[HSE06] trigonal AlMn2O6 [P-31m, #162], (10-10) slab, 8.1 Å film (remark: doubtful: it includes the strain energy of another functional's geometry): surface energy = 1.72 J/m²